DFT results

formula & case & method & remark & result \\
\hline
amorphous ternary oxide containing indium and zinc in a mole ratio of 1 to 2 & Zn atom (bonded to 4 O; 2.48 Å from the defect) at interstitial H (charge +1; as a hydroxyl; nearest metals Zn at 2.5 Å, Zn at 2.5 Å, Zn at 2.7 Å, Zn at 2.7 Å and In at 2.8 Å) & r2SCAN & such values missed their lab check; a learned potential made the glass & ⁶⁷Zn NQCC (C_Q) 19.0 MHz; asymmetry η$_{Q}$ of the quadrupole coupling tensor 0.87 \\
amorphous ternary oxide containing gallium and zinc in a mole ratio of 1 to 5 & Zn atom (bonded to 4 O at 1.91 to 2.08 Å) (the lower in coupling of 2 such), defect-free, quenched sample 4 & r2SCAN & such values missed their lab check; a learned potential made the glass & ⁶⁷Zn NQCC (C_Q) 24.2 MHz; asymmetry η$_{Q}$ of the quadrupole coupling tensor 0.74 \\
amorphous oxide with a metal composition of In:Ga:Zn = 1:3:6 & Zn atom (bonded to 3 O; 2.49 Å from the defect) at interstitial H (charge -1; as a hydroxyl; nearest metals Zn at 2.3 Å, Zn at 2.5 Å, Ga at 2.6 Å, Ga at 2.6 Å and Zn at 2.7 Å) & HSE06 on r²SCAN geometries & such values missed their lab check; a learned potential made the glass; it may ionize in a larger cell; metals trap two of the electrons, and in HSE06 such forms are almost never as stable as charge +1 & ⁶⁷Zn NQCC (C_Q) -31.8 MHz \\
amorphous ternary oxide containing gallium and zinc in a mole ratio of 1 to 1 & Zn atom (bonded to 4 O; to 5 O without the defect; 3.76 Å from the defect) at interstitial H (charge -1; as H on metal; nearest metals Ga at 1.5 Å, Zn at 2.1 Å, Ga at 2.7 Å, Zn at 2.9 Å and Ga at 3.1 Å) & HSE06 on r²SCAN geometries & such values missed their lab check; a learned potential made the glass; usually not the lowest form at this charge; includes a lasting rearrangement of the glass & ⁶⁷Zn NQCC (C_Q) 43.8 MHz \\
amorphous ternary oxide containing indium and zinc in a mole ratio of 1 to 1 & Zn atom (bonded to 4 O; 3.32 Å from the defect) at interstitial H (charge -1; as H on metal; nearest metals Zn at 1.7 Å, In at 1.9 Å, Zn at 2.9 Å, Zn at 3.3 Å and Zn at 3.4 Å) & HSE06 on r²SCAN geometries & such values missed their lab check; a learned potential made the glass; usually not the lowest form at this charge; includes a lasting rearrangement of the glass & ⁶⁷Zn NQCC (C_Q) -18.5 MHz \\
amorphous In-Ga-Zn oxide (In:Ga:Zn = 1:1:4) & Zn atom (bonded to 4 O at 1.99 to 2.06 Å), defect-free, quenched sample 6 & HSE06 on r²SCAN geometries & such values missed their lab check; a learned potential made the glass & ⁶⁷Zn NQCC (C_Q) -15.6 MHz \\
amorphous oxide with a metal composition of In:Ga:Zn = 2:1:3 & Zn atom (bonded to 5 O at 1.95 to 2.18 Å), defect-free, quenched sample 5 & r2SCAN & such values missed their lab check; a learned potential made the glass & ⁶⁷Zn NQCC (C_Q) -26.9 MHz; asymmetry η$_{Q}$ of the quadrupole coupling tensor 0.72 \\
amorphous InGaZnO$_{4}$ (a-InGaZnO$_{4}$) & Zn atom (bonded to 4 O; 3.95 Å from the defect) at an O vacancy holding one H (charge -1; as H on metal; the missing O was bonded to 2 Ga and 1 Zn; nearest metals Ga at 1.4 Å, Zn at 1.9 Å, Ga at 2.3 Å, Ga at 3.0 Å and Zn at 3.4 Å) & HSE06 on r²SCAN geometries & such values missed their lab check; a learned potential made the glass; it may ionize in a larger cell; metals trap two of the electrons, and in HSE06 such forms are almost never as stable as charge +1 & ⁶⁷Zn NQCC (C_Q) 16.9 MHz \\
amorphous In-Ga-Zn oxide (In:Ga:Zn = 2:3:1) & Zn atom (bonded to 4 O; 3.12 Å from the defect) at interstitial H (charge -1; as a hydroxyl; nearest metals In at 2.3 Å, Ga at 2.5 Å, Ga at 2.6 Å, Ga at 2.7 Å and Zn at 3.0 Å) & LAK on r²SCAN geometries & such values missed their lab check; a learned potential made the glass; metals trap two of the electrons, and in HSE06 such forms are almost never as stable as charge +1; includes a lasting rearrangement of the glass & ⁶⁷Zn NQCC (C_Q) -24.5 MHz \\
amorphous ternary oxide containing gallium and zinc in a mole ratio of 1 to 2 & Zn atom (bonded to 4 O; 2.61 Å from the defect) at interstitial H (charge +1; as a hydroxyl; nearest metals Zn at 2.5 Å, Ga at 2.5 Å, Zn at 2.6 Å, Zn at 2.9 Å and Zn at 3.1 Å) & r2SCAN & such values missed their lab check; a learned potential made the glass & ⁶⁷Zn NQCC (C_Q) -31.1 MHz; asymmetry η$_{Q}$ of the quadrupole coupling tensor 0.45 \\
amorphous ternary oxide containing gallium and zinc in a mole ratio of 2 to 1 & Zn atom (bonded to 6 O at 1.96 to 2.47 Å), defect-free, quenched sample 5 & HSE06 on r²SCAN geometries & such values missed their lab check; a learned potential made the glass & ⁶⁷Zn NQCC (C_Q) -23.4 MHz \\
amorphous ternary oxide containing indium and zinc in a mole ratio of 2 to 1 & Zn atom (bonded to 4 O at 1.89 to 2.06 Å), defect-free, quenched sample 4 & r2SCAN & such values missed their lab check; a learned potential made the glass & ⁶⁷Zn NQCC (C_Q) 24.5 MHz; asymmetry η$_{Q}$ of the quadrupole coupling tensor 0.41 \\